Calculated properties

[PBE] Ti3Ni (Pm-3m, no. 221) (remark: doubtful: the cell and its end members may not have kept one structure): mixing energy relative to Ti and Ni in the Fm-3m structure = -125.4 meV atom⁻¹
[PBEsol] gamma′-TiNi3: mixing energy relative to Ti and Ni in the Fm-3m structure = -511.1 meV atom⁻¹